r2SCAN meta-GGA run on zincite (ZnO) finished: average electron effective mass = 0.19 m_0; vs experimental value: electron mass = 0.27 m_e (mean value)
HISS run on AgZnBi (C2/m), (010) in-plane biaxial strain of +1.2% finished: volume per atom = 23.7 A^3/atom
PET-OMAD-S (machine-learned potential) run on Ca4SbS2Cl (I4/mmm) finished: E_f = -1.82 eV per atom
PET-OMAD-S (machine-learned potential) run on BaIn4Bi2 (C2/m) (remark: doubtful: it relaxed to a cell whose proportions differ from the given one's by over 8%) finished: VRH shear modulus G = 14.07 GPa, E_Hill = 36.88 GPa, Poisson's ratio (Hill) = 0.310, longitudinal sound velocity v_l (polycrystalline) = 2.542 km s⁻¹, isotropic aggregate V_S = 1.333 km s⁻¹, Debye temperature derived from elastic moduli = 142.2 K
GGA-PBEsol run on Cs2PbTe2 (Ibam), (001) in-plane biaxial strain of +1.2% (remark: doubtful) finished: hole effective mass (harmonic mean over directions) = 0.904 m_0
HSE06 hybrid DFT run on YIrFeB2 (I-4m2) finished: volume per atom = 13.4 A^3/atom
r2SCAN meta-GGA run on BaCuSO (Pmmm), +1.5% uniaxial strain along [001] finished: longest S bond length in the first coordination shell = 2.172 Å
GGA-PBEsol run on CaMgMo2N6 (P1), +2% biaxial strain in the (010) plane (remark: doubtful: it relaxed to a cell whose proportions differ from the given one's by over 8%) finished: average electron effective mass = 0.75 m_0
HSE06 hybrid DFT run on Sr2NiPtO6 (P-3m1) (remark: doubtful: it includes the strain energy of another functional's geometry) finished: E_f = -1.63 eV per atom
r2SCAN meta-GGA run on Cs4MgCdSn2 (Cm) finished: total energy minus that of the C2/m configuration in which 100% of pairs are unlike = -0.083 meV atom⁻¹
GGA-PBEsol run on MnPd2PtNi4 (P4/mmm) finished: longitudinal sound velocity v_l (polycrystalline) = 5.228 km s⁻¹, isotropic aggregate V_S = 2.744 km s⁻¹, Debye temperature derived from elastic moduli = 394.5 K
GGA-PBEsol run on NbCoNi (Cmcm) finished: bulk elastic modulus = 238 GPa
GGA-PBEsol run on Tl2ZnF4 (I4/mmm), (001) in-plane biaxial strain of +2% finished: volume per atom = 16.9 A^3/atom
HSE06 hybrid DFT run on Mo2As3 (C2/m), +1.6% biaxial strain in (001), no Poisson relaxation finished: computed electronic band gap = 0.00 eV
GGA-PBEsol run on HfZr2Pt2NiAl3 (Imm2) finished: volume per atom = 16.7 A^3/atom
GGA-PBEsol run on Ca3Ag2In (P4/mmm) finished: E_f = -0.36 eV per atom
r2SCAN meta-GGA run on Cs2CdSnTeSe3 (Cmm2) finished: volume per atom = 35.8 A^3/atom
r2SCAN+rVV10 run on Ag5Pt4Ni (Pmmm) (remark: doubtful) finished: E_f = 0.08 eV per atom
HSE06 hybrid DFT run on M'-type LuTaO4, (010) in-plane biaxial strain of -1.5% finished: computed E_g (direct) = 6.070 eV
AM05 run on CsNa2TaSe4 (I-42m) finished: average electron effective mass = 0.88 m_0
HSE06 hybrid DFT run on MnAl2TiO6 (R3) (remark: not the ground state) finished: computed electronic band gap = 3.38 eV
GGA-PBEsol run on ordered In0.5Ga0.25Al0.25Se (I-4) finished: average electron effective mass = 0.30 m_0
v2-sregTM run on Ti2InN (P63/mmc), -0.8% uniaxial strain along [1-100] finished: mean density of states in a window of roughly ±0.2 eV centred on E_F = 0.530 states/eV per atom
r2SCAN meta-GGA run on InAlNSb (P3m1) finished: reflectance at 589 nm = 21.68 %, n(589 nm) = 2.724, k at 589 nm = 0.212, n(193 nm) = 1.911, k at 193 nm = 2.173
GGA-PBEsol run on V5Te4 (I4/m), +2.25% [001]/[110] shear strain finished: magnetization M = 0.05 μB/atom
HSE06 hybrid DFT run on Sr4Bi2O (I4mm) finished: computed electronic band gap = 1.50 eV
HSE06 hybrid DFT run on AuGe4BiSb4 (P2), at 3 GPa finished: mean density of states in a window of roughly ±0.2 eV centred on E_F = 0.386 states/eV per atom
GGA-PBEsol run on MoPt3 (Pm-3m), (001) in-plane biaxial strain of -1.5% finished: computed electronic band gap = 0.00 eV
r2SCAN meta-GGA run on InGa6Sb5As2 (R3m) finished: density = 5.478 g/cm3, avg. NN distance r_NN = 2.583 Å, a-axis length = 4.294 Å, cell length c = 73.58 Å, average distance from the Sb site to its 4 nearest neighbors = 2.652 Å
r2SCAN meta-GGA run on Mn4FeRu3Ni4Ga4 (P-43m), -0.75% uniaxial strain along [111] finished: volume per atom = 12.4 A^3/atom
HSE06 hybrid DFT run on Ta4HfW5 (P4/mmm) finished: E_f = 0.00 eV per atom
LDA+U run on BiVF6 (R-3) finished: largest local spin magnetic moment μ_spin = 1.835 Bohr magnetons